DFT results

a-SiO2 with CH3 bonded to surface Si at 4.1 groups/nm², C atom (in a molecule with no bond to the surface; bonded to 2 H and 2 C) of intact adsorbed Si(nPr)(OMe)3, coverage 0.69 × 10¹⁴ cm⁻² | r2SCAN ΔSCF on r2SCAN+rVV10 geometries (remark: not checked against measurements; one small patch, and a learned potential made the glass) | core-level C 1s binding-energy shift (relative to C bonded to 2 H and 2 C in gaseous Si(nPr)(OMe)3): -0.99 eV | initial-state part of the C 1s shift (relative to C bonded to 2 H and 2 C in gaseous Si(nPr)(OMe)3): -0.29 eV | final-state (screening) part of the C 1s shift (relative to C bonded to 2 H and 2 C in gaseous Si(nPr)(OMe)3): -0.70 eV